Simulation summary

With DFT (r2SCAN), we obtain for Hf2Co3Ni4 in C2/m, no. 12 a net magnetization of 0.46 μB/atom.